hydrogen interstitial in melt-quenched amorphous InGaZnO<sub>4</sub> (3 K/ps), 168-atom model no. 5, E<sub>F</sub> = E<sub>CBM</sub>, chemical potential from ½H<sub>2</sub> | r2SCAN (remark: a learned potential made the glass; not checked against measurements; includes a lasting rearrangement of the glass) | formation energy at the most stable site (charge -1, as a hydroxyl beside two trapped electrons): 0.67 eV
interstitial H in amorphous In-Ga-Zn oxide (In:Ga:Zn = 1:2:1), 171-atom sample no. 6, Fermi level at the conduction band minimum, against ½H2 | HSE06 (remark: a learned potential made the glass; not checked against measurements; includes a lasting rearrangement of the glass) | formation energy at the most stable site (charge -1, as a hydroxyl beside two trapped electrons): 0.06 eV
interstitial hydrogen in amorphous indium zinc oxide (In:Zn = 1:3), 153-atom model no. 6, E<sub>F</sub> = E<sub>CBM</sub>, chemical potential from ½H<sub>2</sub> | HSE06 (relaxed in HSE06) (remark: a learned potential made the glass; not checked against measurements; includes a lasting rearrangement of the glass) | formation energy at the most stable site (charge -1, as a hydroxyl beside two trapped electrons): 0.91 eV
interstitial hydrogen in amorphous indium zinc oxide (In:Zn = 1:5), 150-atom model no. 1, E<sub>F</sub> = E<sub>CBM</sub>, chemical potential from ½H<sub>2</sub> | r2SCAN (remark: a learned potential made the glass; not checked against measurements) | formation energy at the most stable site (charge +1): -1.36 eV | formation energy at the most stable site (charge -1, counting only the hydride at -1): 0.99 eV
oxygen vacancy in 4:2:3 amorphous In-Ga-Zn oxide (In:Ga:Zn cation ratio), 168-atom model no. 5, E<sub>F</sub> = E<sub>CBM</sub>, chemical potential from ½O<sub>2</sub> | r2SCAN (remark: a learned potential made the glass; not checked against measurements) | formation energy at the most stable site (charge +2): 1.84 eV | formation energy at the most stable site (charge 0): 2.66 eV
an O vacancy in amorphous Ga-Zn oxide (Ga:Zn = 5:1), 174-atom sample no. 8, Fermi level at the conduction band minimum, against ½O2 | r2SCAN (remark: a learned potential made the glass; not checked against measurements) | formation energy at the most stable site (charge +2): 3.04 eV | formation energy at the most stable site (charge 0): 3.18 eV
interstitial H in amorphous In2O3, mean over samples, Fermi level at the conduction band minimum, against ½H2 | HISS (remark: a learned potential made the glass; not checked against measurements) | formation energy at the most stable site (charge +1): -1.37 eV | formation energy at the most stable site (charge -1, counting only the hydride at -1): 0.63 eV
oxygen vacancy in 4:1:1 amorphous In-Ga-Zn oxide (In:Ga:Zn cation ratio), 174-atom model no. 5, E<sub>F</sub> = E<sub>CBM</sub>, chemical potential from ½O<sub>2</sub> | r2SCAN (remark: a learned potential made the glass; not checked against measurements; corrected for the glass's own relaxation) | formation energy at the most stable site (charge +2): 1.39 eV